PBEsol run on FeCoNi3 (I4mm), (100) surface, 3.7 Å film finished: specific surface energy = 2.8 J/m^2
HSE06 run on Zr4TiZn (Cmmm), neutral Zr vacancy (site 1 of 2), 36-atom cell finished: density of states within about 0.4 eV of the Fermi energy = 0.960 states/eV per atom